DFT results

monoclinic Ba4Sr3Ca2 (100) surface (space group No. 12), t_film = 9.0 Å by HSE06 hybrid DFT -> calculated bandgap 0.00 eV